Computed values

clean W(110), surface W atom (bonded to 10 W, and to C of the adsorbate; level with the adsorbate-free surface's top heavy atom) beside intact adsorbed CF3COOH, adsorbate coverage of 0.88 per nm² / r2SCAN on r2SCAN+rVV10 geometries / Q_Bader of W (ground state) 0.21 e / W Bader charge (core-hole state, incl. hole charge) -0.37 e